compound; symmetry; system; theory; remark; result; observed
TiSi2C3; I-4m2; +1% biaxial strain in the (001) plane; GLLB-SC; -; hole mass (harmonic mean over directions) 0.781 m_e; -
rhombohedral Al1 N2 Sc1; R3m, no. 160; uniaxial strain ∥ [1-100]: -1.6%; LAK; doubtful; hole mass (harmonic mean over directions) 2.243 m_e; -
wurtzite magnesium selenide; P6_3mc, no. 186; -; DFT-PBE; -; hole mass (harmonic mean over directions) 0.506 m_e; -
anatase (titanium dioxide); -; -1% biaxial strain parallel to (001); DFT-PBEsol; -; "hole mass (harmonic mean over directions) 1.437 m_e; energy relative to the unstrained cell 2.044 meV/atom; mean in-plane stress, positive in tension -2.745 GPa"; unstrained TiO2 (anatase, I41/amd): hole mass = 0.8 m_e (298 K)
trigonal Au3 Cs1 Te2; P-3m1, no. 164; with the lattice vectors of CsAu3Se2; DFT-r2SCAN; -; hole mass (harmonic mean over directions) 0.513 m_e; -
cubic magnesium oxide; Fm-3m, no. 225; uniaxial strain ∥ [001]: +1.6%; PBE+D3; -; hole mass (harmonic mean over directions) 0.868 m_e; -
tetragonal Al2 As3 In1; I-4m2, no. 119; -; DFT-PBE; -; hole mass (harmonic mean over directions) 0.145 m_e; -
wurtzite CdS; P63mc; -; DFT-PBE; -; hole mass (harmonic mean over directions) 0.341 m_e; hole mass = 0.8 m_e (density-of-states)
antifluorite rubidium selenide; -; -1.5% biaxial strain parallel to (001); DFT-PBEsol; doubtful; hole mass (harmonic mean over directions) 2.218 m_e; -
rock salt zinc oxide; -; under 6 GPa; DFT (LDA); -; hole mass (harmonic mean over directions) 0.724 m_e; ZnO (P63mc) at ambient pressure: hole mass = 0.59 m_e (overall value)
half-Heusler HfNiSi; -; -; DFT-PBEsol; -; "hole mass (harmonic mean over directions) 0.711 m_e; shear modulus (Hill average) 95.02 GPa; Young's modulus (Hill average) 239.8 GPa; elastic constant C11 295.4 GPa; elastic constant C12 104.3 GPa"; -
wurtzite magnesium telluride; P6_3mc, no. 186; -; PBE+D3(BJ); -; hole mass (harmonic mean over directions) 0.468 m_e; -
Tl3TaO4; I-43m; -; DFT (LDA); -; hole mass (harmonic mean over directions) 1.426 m_e; -
K2O6BrCl; R3m; -; DFT-PBEsol; -; "hole mass (harmonic mean over directions) 2.099 m_e; shear modulus (Hill average) 12.01 GPa; Young's modulus (Hill average) 29.55 GPa; elastic constant C11 43.01 GPa; elastic constant C12 13.40 GPa; elastic constant C13 11.96 GPa"; -
antifluorite Na2S; Fm-3m; -; DFT-PBE; doubtful; hole mass (harmonic mean over directions) 0.987 m_e; -
SiSe2; P3221; -; DFT (LDA); -; hole mass (harmonic mean over directions) 0.716 m_e; -
SrSe; Fm-3m; on the lattice of CaSe; DFT (LDA); -; hole mass (harmonic mean over directions) 0.342 m_e; -
zinc blende SiGe; -; (001) biaxial strain, ε_∥ = -1.5%, ε_⊥ = 0; DFT-PBEsol; -; "hole mass (harmonic mean over directions) 0.156 m_e; energy relative to the unstrained cell 5.960 meV/atom; mean in-plane stress, positive in tension -3.032 GPa"; -
dolomite CaMgC2O6; -; under 9 GPa; DFT-PBE; doubtful; hole mass (harmonic mean over directions) 3.933 m_e; -
rhombohedral magnesium germanium nitride; R-3m, no. 166; +3% biaxial strain parallel to (0001); DFT-PBE; -; hole mass (harmonic mean over directions) 0.524 m_e; -
cubic potassium magnesium hydride; Pm-3m, no. 221; ε = -2.25% along [111], all other strain components zero; DFT-PBEsol; -; "hole mass (harmonic mean over directions) 0.642 m_e; uniaxial stress, positive in tension -2.174 GPa"; -
rhombohedral Ga3 Ge1 H3 Si2 Sr3; R3, no. 146; -; DFT-PBEsol; doubtful; hole mass (harmonic mean over directions) 0.416 m_e; -
rock salt barium sulfide; -; +0.5% biaxial strain parallel to (001); PBE+D3; -; "hole mass (harmonic mean over directions) 0.557 m_e; energy relative to the unstrained cell 0.545 meV/atom; mean in-plane stress, positive in tension 0.511 GPa"; -
zinc-blende CdSe; F-43m; -; DFT-PBE; -; hole mass (harmonic mean over directions) 0.160 m_e; CdSe (P63mc): hole mass = 0.6 m_e (density-of-states)